DFT results

| compound | space group | system | theory | remark | electron effective mass [m_e] |
|---|---|---|---|---|---|
| Al5 As3 P2 | R3m, #160 | -1% biaxial strain in the (0001) plane | r2SCAN | - | 0.32 |
| Al2TeSe | - | sheet | r2SCAN | - | 0.43 |
| Ag3 Cu5 O4 | C2, #5 | - | mBJ | - | 1.44 |
| S3 Se2 Zn5 | R3m, #160 | - | LDA | - | 0.14 |
| Ge3 N8 Si3 | Pm, #6 | - | PBE | - | 0.37 |
| cubic CsPbBr3 | Pm-3m | - | PBEsol | - | 0.19 |
| hafnium germanate (HfGeO4) | P-4m2, #115 | - | PBE | - | 0.24 |
| Ca1 O2 Sr1 | P-6m2, #187 | +1% uniaxial strain along [1-100] | PBE | doubtful | 0.76 |
| Ge7 Si3 | Cm, #8 | - | PBE | doubtful | 0.13 |
| Mg3 N2 O8 | P21/c, #14 | -2% uniaxial strain along [001] | PBE | - | 0.51 |
| ZrO2 | P42/nmc | -3.6% biaxial strain in the (110) plane | mBJ | - | 0.93 |
| Ge1 Mg2 O6 Ti1 | R3, #146 | at 15 GPa | PBEsol | - | 1.54 |
| Cd3 Hg1 S2 Se2 | P3m1, #156 | +2% biaxial strain in the (0001) plane | PBEsol | doubtful: the gap is so narrow that the bands may be inverted | 0.03 |
| MgCdW2O8 | P2 | +2.4% uniaxial strain along [001] | MS2 | - | 2.78 |
| Mg2 S2 Se1 Te1 Zn2 | P1, #1 | -1% biaxial strain in the (001) plane | PBE | - | 0.19 |
| La2YAl3O9 | P-3m1 | +1.6% uniaxial strain along [11-20], other dimensions held | AM05 | - | 0.52 |
| Sn3Se4S2 | - | sheet, +2% uniaxial strain in its plane, at right angles to a shortest lattice vector, other dimensions held | GLLB-SC | - | 0.36 |
| O2 Sn1 Zn1 | Imma, #74 | - | r2SCAN | - | 0.25 |
| Ba2 O6 Ti1 Zr1 | P4/mmm, #123 | -3% biaxial strain in the (001) plane | PBE | - | 0.62 |
| Ge5HfN8 | R-3m | - | mBJ | - | 0.22 |
| O6 Pb2 Sn1 Zr1 | I4/m, #87 | at 4 GPa | PBEsol | - | 0.30 |
| Ag5 Cl2 P1 S4 | Amm2, #38 | +3% uniaxial strain along [001], other dimensions held | PBE+D3 | - | 0.24 |
| magnesium metagermanate (MgGeO3) | C2/m, #12 | +2% biaxial strain in the (001) plane | revPBE+D3(BJ) | - | 0.36 |
| Ba4 In1 Nb1 O8 | C2/m, #12 | +2% biaxial strain in the (100) plane | r2SCAN | doubtful | 1.97 |
| AuYTe2 | P3m1 | - | r2SCAN | - | 0.06 |
| Ge2 O8 Si1 Sn1 | Cmm2, #35 | - | vdW-DF-cx | - | 0.22 |
| C8 Si7 Sn1 | R3m, #160 | +3.6% shear strain between [0001] and [1-100] | revTPSS | doubtful | 0.54 |
| Ge2 Sc2 Te5 | P-3m1, #164 | - | rVV10 | - | 0.52 |
| TaVMoO8 | Cm | at 10 GPa | r2SCAN | - | 1.12 |
| Al1 In1 N3 Sc1 | Cm, #8 | - | RPBE | - | 0.32 |
| TlKAs2F12 | P-1 | - | PBEsol | - | 0.91 |
| Al1 B2 N3 | Cmc21, #36 | - | PBE | - | 0.88 |